Calculated properties

Bi2 Sb4 Te9 [P3̄m1, No. 164], arsenic incorporated on the tellurium sublattice (site 5 of 5), 3.7% As
functional: r2SCAN+D3(BJ)
calculated largest Eg near the Fermi energy: 0.373 eV
calculated energy gap between occupied and unoccupied states: 0.000 eV